[LAK on r2SCAN geometries] a-InGaZnO₄ model prepared by cooling at 270 K/ps, O atom (bonded to 1 In, 1 Ga and 2 Zn; 2.50 Å from the defect) at an O vacancy holding two H (charge 0; as two H on metals; the missing O was bonded to 2 In and 2 Ga; nearest metals Ga at 1.8 Å, In at 2.1 Å, Ga at 2.4 Å, In at 2.5 Å and In at 3.6 Å) (remark: such values missed their lab check; a learned potential made the glass; the sign means little, as η is near 1): ¹⁷O QCC (C_Q) = 4.72 MHz